Computed values

Calculations on La2PtAs2 (P63/mmc) with r2SCAN meta-GGA yield an incompressibility of 91 GPa. With r2SCAN meta-GGA, we obtain for LiNiPd2 (P4mm) an E$_{f}$ of -0.17 eV per atom. Calculations on tetragonal scandium niobate (#109) with r2SCAN meta-GGA yield an E$_{f}$ of -3.32 eV per atom. Calculations on tetragonal Be$_{2}$Ti$_{5}$B$_{4}$ (#115) with r2SCAN meta-GGA yield a ρ of 4.18 g/cm3, a formation energy ΔE$_{cp}$ relative to the most competing phases of 50 meV/atom, a crystal binding energy relative to isolated atoms of 5.74 eV per atom and a density of states at the Fermi energy of 0.31 per eV per atom.